H-terminated Ge(100)-(2×1), one H per dimer atom, after substituting Cl for 3.1 H per nm², 1.28 nm^2 surface supercell / r2SCAN+rVV10 (remark: this method missed its lab check on level shifts) / vacuum potential energy step change from the unmodified surface, relative to the deep-slab potential 1.05 eV
ligand redistribution TiHCl₃(g) + AlH₃(g) → TiH₂Cl₂(g) + AlH₂Cl(g) / ωB97M-V//ωB97X-D3(BJ) (remark: not checked against measurements) / enthalpy of reaction at 298 K 24.9 kJ mol⁻¹ / reaction Gibbs energy ΔrG at 100 °C and 1 bar 17.6 kJ mol⁻¹ / reaction Gibbs energy ΔrG at 200 °C and 1 bar 15.3 kJ mol⁻¹ / reaction Gibbs energy ΔrG at 300 °C and 1 bar 13.0 kJ mol⁻¹ / reaction Gibbs energy ΔrG at 400 °C and 1 bar 10.7 kJ mol⁻¹
(100) surface of Si₀.₅Ge₀.₅ in the 2×1 reconstruction with one H at each end of every dimer, etch step Cl2(g) → Cl (on the site's neighbour Ge) + Cl (on the site's own Si), with the surface's Si-Ge parted (the first reaction of Cl2 near the Si-Si back bond of (*Ge)(*GeH)(*Si)SiH), at a site with one Si that starts bonded to H at 1.49, Si at 2.36, Ge at 2.40 and Ge at 2.45 Å, 1.22 nm² cell / rev-vdW-DF2//r2SCAN+rVV10 (remark: not checked against measurements; one random arrangement of the alloy) / adsorption energy of the pre-reaction complex (negative if exothermic) -0.30 eV / reaction energy ΔEr (product relative to isolated reactants) -3.05 eV
m-phase Hf₀.₇₅Zr₀.₂₅O₂ (P21/c) with a titanium content of 6.25% of all cations, fully relaxed, single Hf₂₃Zr₇Ti₂O₆₄ SQS / r2SCAN+rVV10 / monoclinic angle 99.3 degrees / crystal volume per cation-sublattice site 34.12 Å^3
MgCl₂(101̄4) surface, reaction Mg* + PF3(g) → Mg(PF3)* at a top Mg atom (originally bonded to 5 Cl), 1.56 nm^2 surface supercell / rev-vdW-DF2//r2SCAN+rVV10 (remark: not checked against measurements) / energy of reaction for ligand uptake -0.29 eV
clean Al(111), band of the Al-Mo stretch of Mo bonded to three Al, two Cl and two O (mixed with the motion of the slab's own bonds; one mode per cell) at the reacting site after the step MoO2Cl2 → MoO2Cl* + Cl*, supercell cross-section 1.1 nm² / GGA-PBEsol (remark: not checked against measurements; the product may have lower forms; less sure, as it couples to atoms that were held) / IR intensity per cell with the field normal to the surface 0.4 km/mol
gallium zinc oxide (amorphous, 2 Ga per 1 Zn), O atom (neighbours Ga at 1.80 Å (which has 4 O), Zn at 2.03 Å (4 O), Zn at 2.06 Å (5 O), Zn at 2.14 Å (4 O)), defect-free quenched configuration #2, spectral broadening 1 eV, measured ZnO peak used as the energy calibration standard / r2SCAN with half a core hole (remark: such values missed their lab check; a learned potential made the glass) / O K-edge onset energy (σ = 0.25 Mb) 532.18 eV / intensity-weighted mean energy of the O K-edge absorption (528–548 eV) 538.91 eV / location of the 1st of 2 maxima in the O K-edge absorption cross-section 535.9 eV / energy position of oxygen K-edge XANES peak 2 of 2 538.0 eV
CF₄ over fluorinated c-In₂O₃(111) (bixbyite, 3.4 F_br per nm²), not dissociated, surface concentration 0.56E14 cm-2 / rev-vdW-DF2//r2SCAN+rVV10 (remark: not checked against measurements) / energy of adsorption, negative when adsorption is favorable -0.24 eV
zinc-blende gallium monoarsenide, (Ga_As + Ga_As) complex, charge 0, spin 1, about Cs symmetry, nucleus: Ga with 3 As at 2.44 to 2.45 Å and 1 Ga at 2.57 Å, 2.57 Å from the atom with the most spin, mean of 2 alike / DD-PBE0 on HSE06 geometries (remark: the ground state is unsure; the isotropic part lacks core polarization) / gallium-69 contact hyperfine constant 150 MHz / anisotropic part (A∥ − a_iso)/2 of the ⁶⁹Ga hyperfine interaction 30.4 MHz
Sc_Si in NbSi₂(101̄2) (Si termination, depth 1.9 Å) / rev-vdW-DF2 (remark: this method missed its lab check on pure metals) / E_f(Sc_Si) with respect to solid Sc and Si 1.45 eV / solute segregation energy (zero at the corresponding site 4.1 Å deep, negative where this site is more stable) 0.24 eV
sphalerite-type cadmium(II) telluride, Ru_Cd, net spin moment: 4 μB for charge 0, 3 μB for charge -1 / DD-r2SCAN (remark: such values missed their lab check) / photoluminescence linewidth at 0 K for recombination of a conduction-band electron with the defect in charge state 0 0.11 eV / spectral width of the emission at T = 0 K (h⁺ capture, initial q = -1) 0.10 eV
wurtzite ZnO (P63mc), Cu on Zn's site next to Na on Zn's site, charge -1, spin 1/2, about Cs symmetry, nucleus: O with 4 Zn at 1.97 to 1.99 Å, 4.92 Å from the atom with the most spin, mean of 2 alike / r2SCAN on HSE06 geometries / ¹⁷O NQCC 0.13 MHz / N↑ − N↓ in the atom's Voronoi cell 0.004 electrons
cubic Mo₃Al (Pm3̄n), In diffusing by the vacancy mechanism, Mo-site species + V_Mo pair, chemical-potential range cut off by elemental precipitation or spontaneous vacancies, stability against other compounds not imposed / r²SCAN (remark: this method missed its lab check; an upper bound; diffusion in real samples may be far faster) / Q with thermal equilibrium vacancies (Mo-rich limit) 5.86 eV / Q with thermal equilibrium vacancies (Al-rich limit) 5.52 eV
Lu:ZrO₂ in the antipolar Pbca phase, 6.25 cation% Lu, with compensating V_O on 1.56% of O sites, epitaxially strained to the (111) plane of the polar phase at 0% biaxial strain, in its own lowest-energy orientation, single Zr₃₀Lu₂O₆₃ SQS / GGA-PBEsol (remark: not checked against measurements) / shortest edge length of the pseudo-cubic unit cell 5.038 Å / pseudocubic lattice parameter bpc, with apc ≤ bpc ≤ cpc 5.100 Å / maximum pseudocubic lattice parameter 5.253 Å
amorphous Ga-Zn oxide (Ga:Zn = 1:1), O atom (bonded to 1 Ga and 3 Zn; 2.77 Å from the defect) at interstitial H (charge +1; as a hydroxyl; nearest metals Zn at 2.3 Å, Ga at 2.3 Å, Zn at 2.4 Å, Ga at 2.6 Å and Ga at 2.6 Å) / LAK on r2SCAN geometries (remark: such values missed their lab check; a learned potential made the glass) / ¹⁷O C_Q -3.24 MHz
4H-carborundum, substitutional vanadium on the Si site neighboring a C vacancy, 4H polytype, charge 0, spin 1/2, on the hexagonal site of C and the hexagonal site of Si, about Cs symmetry, nucleus: V with 3 C at 2.05 Å, part of the defect and with the most spin / HSE (remark: transition-metal guests' couplings missed their lab check; the orbital term is left out, and may be large) / ⁵¹V principal hyperfine parameter Aii closest to zero -0.13 MHz / middle ⁵¹V HFC tensor eigenvalue (sorted by absolute value) -77.1 MHz / largest-magnitude principal value of the ⁵¹V hyperfine tensor -156 MHz / core-polarization contribution to the isotropic ⁵¹V hyperfine coupling constant -323 MHz
Hf(CH₃O)₃F + CH₃OH → Hf(CH₃O)₄ + HF (gas-phase protonolysis) / PBE0-D3(BJ)//ωB97X-D3(BJ) (remark: the same calculation in ωB97M-V missed its lab check on activation energies; the saddle lies below the separated products) / activation enthalpy at 298 K relative to the separated reactants on the singlet surface 2.0 kJ mol⁻¹
amorphous GeSe network, reaction Ge-Se + HF → Ge-F + H-Se of one molecule with one Ge-Se bond, one representative reaction site, 2.37 Å bond, target Ge linked to 2 Se and 2 Ge, leaving-group Se linked to 2 Ge at 107° to that bond / r2SCAN+rVV10 (remark: not checked against measurements; a learned potential made the glass; other bonds change too) / energy of the molecular precursor state relative to the gas-phase molecule plus the empty glass 0.27 eV
adsorbate-free CoSi₂(111) cut to expose an intact Si-Co-Si sandwich layer, surface Co atom (bonded to 6 Si, and to Cl of the adsorbate; 0.6 Å below the adsorbate-free surface's top heavy atom) beside reacted PCl3 (split into P (on Co and Si), 2 × Cl (on Si) and Cl (on Co and Si)), adsorbed at an areal density of 0.91/nm² / r2SCAN ΔSCF on r2SCAN+rVV10 geometries (remark: its lab check passed, but had no case like this; other products may be lower) / ΔBE(Co 2p3/2) vs. the substrate peak -0.40 eV / ΔBE_initial(Co 2p3/2) vs. substrate peak -0.21 eV / final-state contribution to the Co 2p3/2 core-level shift relative to the substrate peak -0.19 eV
monoclinic HfO2 (P21/c), La on Hf's site next to Ta on Hf's site, charge +1, spin 1/2, about C1 symmetry, nucleus: Hf with 7 O at 2.03 to 2.28 Å, 3.89 Å from the atom with the most spin / PBEsol on HSE06 geometries (remark: the isotropic part lacks core polarization) / Hf-177 isotropic HFCC -0.01 MHz / axial part (A∥ − A_iso)/2 of the ¹⁷⁷Hf hyperfine tensor 3.08 MHz
baddeleyite (zirconium(IV) oxide), Nb_Zr, net spin moment: 0 μB for charge +1, 1 μB for charge 0 / DD-r2SCAN (remark: the host also self-traps holes; such values missed their lab check) / vertical transition energy for radiative hole capture, initial charge state 0 3.20 eV / vertical photoionization energy for hole emission from charge state +1 5.07 eV
cubic ruthenium monosilicide (Pm3̄m), bound Br–vacancy pair, with the vacancy on the Si site,, Br adjacent to 8 Ru and 6 Si, including the cost of creating the vacancy, HBr as Br source with H₂ as by-product, elemental reservoir for the removed Si / RPBE on rescaled r2SCAN geometries (remark: not checked against measurements) / solution energy without ZPE correction 5.62 eV / ΔE_sol (with r2SCAN ZPE correction) 5.63 eV
bilayer of H-WSTe (S-W-Te from the bottom) sliding from AbA BcB to AbA CaC stacking, stacking listed bottom to top, anions in uppercase / optB86b-vdW (remark: not checked against measurements) / in-plane lattice parameter a constrained to the monolayer value 3.343 Å
gaseous BH(NMe3), name: hydrido(trimethylamine)boron / G0W0@ωB97X-D3(BJ)//ωB97X-D3(BJ) (remark: a ground state's spin is unsure) / electron binding energy of occupied level 1, numbered downward from the highest with degenerate levels taken together 6.2 eV / electron binding energy of occupied level 2, numbered downward from the highest with degenerate levels taken together 11.6 eV / electron binding energy of occupied level 3, numbered downward from the highest with degenerate levels taken together 14.1 eV / electron binding energy of occupied level 4, numbered downward from the highest with degenerate levels taken together 14.3 eV / electron binding energy of occupied level 5, numbered downward from the highest with degenerate levels taken together 14.4 eV / electron binding energy of occupied level 6, numbered downward from the highest with degenerate levels taken together 15.3 eV